Computed values

According to HSEsol, Ta2AuAl (P4/mmm, #123) has a N(E) within ~0.2 eV of E_F of 0.435 states/eV per atom, a mean Fermi velocity ⟨v_F⟩ of 4.794 10⁵ m/s, a Hill-averaged shear modulus G_H of 84.61 GPa, a Hill Young's modulus E_H of 222.2 GPa, a second-order elastic constant C11 of 370.4 GPa and a second-order elastic constant C12 of 88.19 GPa.
According to LDA, CdZnSeTe (R3m) (-0.8% biaxial strain in the (10-10) plane) has a total energy per atom referenced to zero strain of 0.981 meV per atom and a direction-averaged in-plane stress σ_ip (positive for tension) of -0.700 GPa.
According to PET-OMat-S (machine-learned potential), Mg3Ca (Pm-3m, #221) has a frequency of the lowest Γ-point optical mode (negative values denote imaginary frequencies) of 139.6 cm⁻¹.
According to HISS, Li2CdSiSe2Te2 (Fmm2, #42) has a computed energy gap of 2.11 eV.